Crystal  Symmetry  Theory  Mean atomic volume [A^3/atom]
Fe8In2Sn  C2/m  DFT (r2SCAN)  14.2
L12 AgCu3  No. 221  DFT (r2SCAN)  12.9
BaGeHIn  No. 156  DFT (r2SCAN)  23.9
AlMgSn  No. 139  DFT (r2SCAN)  22.0